DFT results

Calculations on the reaction Ti-O + H2O → Ti-OH + H-O of one molecule with one Ti-O bond in amorphous TiO2 (at one 2.02 Å bond picked as typical, with the attacked Ti bonded to 6 O, and the leaving O to 3 Ti at angles of 101° and 138° to the bond) with transition-state theory on r2SCAN+rVV10 (remark: not checked against measurements; a learned potential made the glass; other bonds change too; the search is unsure in glasses with a metal; rough, as the saddle's unstable mode wasn't resolved; the attacked bond doesn't fully break; a higher saddle may lie on the way; no tunnelling or back reaction) yield a common logarithm of the rate per bond in s⁻¹ at sorption equilibrium with 1 bar of gas at 400 °C of -6.6 and a common logarithm of the rate per bond in s⁻¹ at sorption equilibrium with 1 bar of gas at 900 °C of -1.9.

Calculations on the (223) surface plane of cubic Pb (elemental lead) in Fm-3m, No. 225 (unreconstructed, vicinal to (111)) with LDA on rescaled PBEsol geometries (remark: not checked against measurements) yield a surface energy σ of 0.48 J/m^2. As measured, Pb (fcc, Fm-3m) has a mean surface energy of 0.61 J/m² (value for 0 K).

Calculations on the gas-phase reaction BFCl2 → BFCl + Cl with a collision-limit estimate on PBE0-D3(BJ) (remark: not checked against measurements) yield a log10 of the upper-bound first-order rate constant (s⁻¹) in the high-pressure limit at 200 °C of -37.5, a log10 of the upper-bound first-order rate constant (s⁻¹) in the high-pressure limit at 300 °C of -28.0 and a log10 of the upper-bound first-order rate constant (s⁻¹) in the high-pressure limit at 400 °C of -21.3.

With RPBE//r2SCAN+rVV10, we obtain for the reaction SiH4(g) → SiH3* + H* (dissociative adsorption) at the two atoms of one dimer (bare Si and bare Si) on clean Si(001)-2×1 with a single Sn atom immediately beneath the site (2.36 nm² cell) (remark: r2SCAN+rVV10 missed its lab check on barriers) an activation barrier relative to the adsorbed state of 0.30 eV, an apparent barrier referenced to separated reactants of 0.33 eV and an Ea,rev of 1.99 eV.

Calculations on gaseous In(OH)3 (name: trihydroxoindium) with ωB97X-D3(BJ) yield a Hirshfeld charge of the indium atom of 0.83 e and a net charge of each hydroxo group from Hirshfeld population analysis of -0.28 e.

Calculations on an O atom (bonded to 3 In; 2.48 Å from the defect) at interstitial H (charge -1; as H on metal; nearest metals Zn at 1.6 Å, Zn at 1.9 Å, In at 2.5 Å, Zn at 2.7 Å and In at 2.8 Å) in a-InGaZnO4 (cooling rate 3 K/ps) with DFT (r2SCAN) (remark: not checked against measurements; a learned potential made the glass; usually not the lowest form at this charge; includes a lasting rearrangement of the glass; without the cell's charged background, about 0.2 eV higher per unit of positive charge; with the core hole its sign may differ) yield an initial-state O 1s binding energy relative to the average for oxygen in the defect-free film of -0.61 eV and an O 1s binding energy shift in the initial-state approximation, relative to the same atom without the defect of -0.14 eV.

With ωB97M-V//r2SCAN+rVV10 with a CCSD(T) cluster correction, we obtain for the reaction O-H* + SnCl4 → O-SnCl3* + HCl on a-SiO2 slab with 4.1 surface OH per nm² (1.45 nm² cell) (remark: r2SCAN+rVV10 missed its lab check on barriers; a lower path may exist; one patch of a glass that a learned potential made; the slab has a lower form) a transition-state energy referenced to the reactants at infinite separation of 0.21 eV.

Calculations on an N dangling bond (backed by three Ga) with added H near the interface of Al2SiO5 on GaN(0001) (1.2 Å into the GaN from interface 2, the N face, (000-1), of GaN against Al2SiO5) with DFT (r2SCAN) (remark: one site in one model; this method missed its lab check) yield a N–H interatomic distance, q = 0 of 1.021 Å, a harmonic wavenumber of the N-H stretching vibration for charge state 0 of 3427 1/cm, an anharmonic N-H stretch vibration wavenumber, q = 0 of 3277 1/cm, a harmonic ν(N-D) at q = 0 of 2504 1/cm and a N-D stretch frequency including anharmonicity, defect charge 0 of 2423 1/cm.

Calculations on SiH2F* on Si-terminated TiSi2(021) (C49 phase, cell with a < c < b) with rev-vdW-DF2 yield a minimum Si(ads)-Si(surf) bond distance of 2.30 Å, a shortest interfacial Si–Ti bond, adsorbate Si to surface Ti of 2.87 Å, a shortest interfacial H–Ti bond, adsorbate H to surface Ti of 1.95 Å, an adsorbate F–Si bond length of 1.61 Å and a longest Si-H bond length in the adsorbate of 1.56 Å.

Calculations on the decomposition SiHI2* → SiI2* + H* over Si-terminated IrSi(011), indexed with b < a < c with rev-vdW-DF2 (remark: this method missed its lab check) yield an energy barrier for the surface reaction from the adsorbed initial state of 0.46 eV.

Calculations on H bound to the Mo vacancy in cubic Mo3Al in Pm-3n, No. 223 with RPBE on rescaled r2SCAN geometries (remark: not checked against measurements) yield a log₁₀ cv for 50% H trapping at 100 °C (cv in vacancies per host atom) of -11.6, a log₁₀ cv for 50% H trapping at 400 °C (cv in vacancies per host atom) of -6.5 and a log₁₀ cv for 50% H trapping at 800 °C (cv in vacancies per host atom) of -4.1.

With CCSD(T)//ωB97X-D3(BJ), we obtain for the gas-phase dissociative ionization e⁻ + AlH(OMe)2 → Al(OMe)2 + H⁺ + 2 e⁻ (remark: not checked against measurements) a thermochemical threshold at 0 K of 17.28 eV.

With r2SCAN+rVV10, we obtain for Ti(NMe2)4 adsorbed on bare InP(110) (coverage 0.68 per nm², intact) (remark: this method missed its lab check) an Ead (negative values indicate attraction to the surface) of -1.63 eV.

Calculations on the reaction SiH2Cl2(g) → SiH2Cl* + Cl* (dissociative adsorption) at the two atoms of one dimer (bare Si and bare Si) on H-covered silicon (001) surface with 2×1 periodicity, apart from the reaction site, containing one subsurface Sb atom just under the reaction site (2.36 nm² cell) with rev-vdW-DF2//r2SCAN+rVV10 (remark: r2SCAN+rVV10 missed its lab check on barriers) yield an activation barrier relative to the adsorbed state of 0.37 eV, an apparent barrier referenced to separated reactants of -0.01 eV, an Ea,rev of 1.43 eV and a max(Ej − Ei) over all states i and later states j of the reaction path of 0.37 eV.

Calculations on the gas-phase dissociative ionization e⁻ + MoCl2(CO) → MoCl2 + CO⁺ + 2 e⁻ with r2SCAN-D4//ωB97X-D3(BJ) (remark: not checked against measurements; a ground state's spin is unsure) yield a thermochemical threshold at 0 K of 15.14 eV.

Calculations on an isolated neutral He–Li atom pair (lowest electronic state found, classical scattering by the repulsive part of the potential, by centre-of-mass energy) with scalar-relativistic ωB97M-V (remark: not checked against measurements) yield a momentum-transport cross section for collisions at 100 eV of 0.462 Å², a momentum-transport cross section for collisions at 300 eV of 0.137 Å² and a momentum-transport cross section for collisions at 1000 eV of 0.0290 Å².